First-principles data

We ran DFT (r2SCAN) on Mg substituting for Hf (13-fold site) in Hf3Te2 in I4/mmm (1 in 15) and found that its density of states within about 0.4 eV of the Fermi level is 0.498 states/eV per atom.
When a (010)-oriented surface of LuHOSe in P21/m (7.8 Å slab) is calculated with DFT (r2SCAN), the surface energy is 0.69 J/m².
We ran DFT (LDA) on SrCo2Ga2 in I4/mmm and found that its density of states within about 0.2 eV of the Fermi level is 0.381 states/eV per atom.
We ran hybrid DFT (HSE06) on a S_{As} center (site 2 of 3) in ordered InAs0.375Sb0.625 in Cm (1 out of 9) (remark: doubtful) and found that its substitution energy is 0.02 eV.
When a (010)-oriented surface of Rb2TiBr4I2 in C2/m (11.2 Å slab) is calculated with N12-SX, the ionization energy is 6.60 eV.
When AgAl in Pm-3m is calculated with hybrid DFT (HSE06) (remark: doubtful), the density of states within about 0.4 eV of the Fermi level is 0.405 states/eV per atom.
When the (010) surface of Ta2Nb7 in C2/m (4.6 Å film) is calculated with DFT (r2SCAN) (remark: doubtful), the density of states within about 0.2 eV of the Fermi level is 1.258 states/eV per atom.
We ran hybrid DFT (HSE06) on a (10-10)-oriented surface of Ti3ZnN in P63/mmc (4.9 Å slab) (remark: doubtful: it includes the strain energy of another functional's geometry) and found that its surface energy is 2.18 J/m².
When a Bi_{Te} center (site 6 of 6) in Cd3Hg2ZnTe6 in P1 (1 out of 18) is calculated with MACE-MPA-0 (machine-learned potential), the substitution energy is 1.37 eV.
When a (11-20)-oriented surface of ordered Ga1.5Al0.5NP in R3m (5.3 Å slab) is calculated with hybrid DFT (HSE06), the ionization energy is 5.75 eV.
We ran r2SCAN+SOC on a neutral Mo vacancy in Mo2Ru3Si3Ge2 in P2/m (30-atom cell, from the pure elements) (remark: doubtful: it includes the strain energy of another functional's geometry) and found that its formation energy is 0.51 eV.
When a (110)-oriented film of PdCuZnAl (about 11 Å thick, with indium in place of the outermost aluminum) is calculated with HSEsol, the work function is 4.61 eV.
We ran DFT-PBEsol on a (010)-oriented surface of Cu7Zn2Ga2 in Imm2 (5.4 Å slab) (remark: doubtful) and found that its density of states within about 0.2 eV of the Fermi level is 0.420 states/eV per atom.
We ran hybrid DFT (HSE06) on a (100)-oriented surface of K2NaScF6 in I4/m (11.9 Å slab) and found that its mean distance to the nearest neighbour is 2.132 Å, its distance between the film's outermost nuclei is 11.22 Å and its shortest distance between two atoms is 1.927 Å.
We ran DFT-PBEsol on a (110)-oriented surface of Mo2C in Pbcn (7.4 Å slab) and found that its density of states within about 0.2 eV of the Fermi level is 0.734 states/eV per atom.
When a (100)-oriented surface of CoAl3 in P42/mnm (15.5 Å slab) is calculated with OFR2, the density of states within about 0.2 eV of the Fermi level is 0.443 states/eV per atom.
We ran WC on VPd3 in Pm-3m (remark: doubtful: the average over energy may be far from the value at the Fermi level itself, and can even change the other way) and found that its density of states within about 0.4 eV of the Fermi level is 1.009 states/eV per atom and its spin polarisation near the Fermi level is 75.28 %.
When the (100) surface of InGaAl2P4 in I-42m (13.9 Å film) is calculated with HSE12, the calculated band gap is 2.19 eV.
When a Co_{Ti} center in K2NiF4-type Sr2TiO4 (1 out of 5) is calculated with DFT (r2SCAN), the net spin moment of the cell is 0.999 μB and the largest spin moment on one atom is 0.734 μB.
We ran hybrid DFT (HSE06) on Pt16Au2Ag9 in C2/m (two widely spaced dopants) (remark: doubtful: it includes the strain energy of another functional's geometry) and found that its interaction energy of the pair (negative for attraction) is -0.005 eV.
We ran HISS on TiAl6 in C2/m and found that its density of states within about 0.4 eV of the Fermi level is 0.441 states/eV per atom.
We ran hybrid DFT (HSE06) on MgIrZn2 in I4/mmm (remark: doubtful: it includes the strain energy of another functional's geometry) and found that its formation energy is -0.34 eV per atom.
We ran hybrid DFT (HSE06) on a (100)-oriented surface of CaZrIr2Al in I-4m2 (8.4 Å slab) and found that its density of states within about 0.2 eV of the Fermi level is 0.386 states/eV per atom.
We ran hybrid DFT (HSE06) on a Bi_{Zn} center in ilmenite-type ZnGeO3 in R-3 (1 out of 8) and found that its calculated widest gap near the Fermi level is 3.125 eV and its calculated gap between filled and empty levels is 0.000 eV.